DFT results

| Compound | Symmetry | Case | Method | Remark | Result |
|---|---|---|---|---|---|
| Sc2InGaO6 | R3, rhombohedral | neutral Sc vacancy (site 1 of 2), 40-atom host supercell | PBE | - | total spin moment per cell 2.998 μ_B; largest local magnetic moment (spin contribution) 0.432 μ_B |
| 6H-SiC | P63mc, hexagonal | N replacing C (site 2 of 3), 4.17% N doping | PBE | doubtful | total spin moment per cell 0.132 μ_B; largest local magnetic moment (spin contribution) 0.006 μ_B |
| hexagonal GeO2 | - | H replacing O, 1 of 18 replaced | PBEsol | - | total spin moment per cell 1 μ_B; largest local magnetic moment (spin contribution) 0.100 μ_B |
| GaAl2N3 | Cmc21, orthorhombic | Hg replacing Ga, 1 of 4 replaced | LAK | doubtful | total spin moment per cell 1 μ_B |
| Si4CGe3 | Pm, monoclinic | neutral C vacancy (site 2 of 2), 32-atom host supercell | PW91 | doubtful | total spin moment per cell 0.145 μ_B; largest local magnetic moment (spin contribution) 0.071 μ_B |
| Zr2GeSiO8 | I-4, tetragonal | Bi replacing Zr (site 1 of 2), 1 of 4 replaced | r²SCAN | - | total spin moment per cell 0.902 μ_B; largest local magnetic moment (spin contribution) 0.133 μ_B |
| Zn2PI | - | S replacing P in a sheet, 1 of 9 replaced | PBE | - | total spin moment per cell 1 μ_B; largest local magnetic moment (spin contribution) 0.263 μ_B |
| Ga2AlP2As | P3m1, trigonal | Pb replacing Ga (next to 1 As and 3 P), 1 of 8 replaced | LDA | doubtful: the moment doesn't fit the electron count, so bands are partly filled on this k-mesh | total spin moment per cell 0.583 μ_B; largest local magnetic moment (spin contribution) 0.069 μ_B |
| GaN | - | Si replacing N, 1 of 18 replaced | PBE+D3(BJ) | doubtful: the moment doesn't fit the electron count, so bands are partly filled on this k-mesh | total spin moment per cell 0.776 μ_B; largest local magnetic moment (spin contribution) 0.132 μ_B |
| wolframite-type MnMoO4 | P2/c, monoclinic | W replacing Mo, 1 of 4 replaced | PBEsol+U | - | total spin moment per cell 0.000 μ_B; largest local magnetic moment (spin contribution) 4.398 μ_B |
| open-framework Si (Si24) | - | neutral vacancy (site 2 of 3), 36-atom host supercell | r²SCAN | - | total spin moment per cell 2 μ_B; largest local magnetic moment (spin contribution) 0.209 μ_B |
| SiCO4 | P21, monoclinic | Ga replacing C, 1 of 4 replaced | PBEsol | - | total spin moment per cell 1 μ_B; largest local magnetic moment (spin contribution) 0.223 μ_B |
| wurtzite AlN | P63mc | neutral Al vacancy, under +2.4% of biaxial strain in the (0001) plane, 48-atom cell | PBEsol | - | total spin moment per cell 3 μ_B; largest local magnetic moment (spin contribution) 0.433 μ_B |
| W3MoSe8 | Pmm2 | Cl substituting for Se (site 2 of 4), 1 in 16 | optB88-vdW | doubtful: the cell's symmetry or starting geometry may have kept it from a lower structure | total spin moment per cell 0.001 μ_B; largest local magnetic moment (spin contribution) 0.000 μ_B |
| cubic BAs | F-43m, cubic | neutral B vacancy, 54-atom host supercell | HSE06 | doubtful | total spin moment per cell 3 μ_B |
| GeSi2N4 | Pm, monoclinic | neutral N vacancy (site 5 of 8), 28-atom host supercell | LDA | doubtful | total spin moment per cell 0.240 μ_B; largest local magnetic moment (spin contribution) 0.086 μ_B |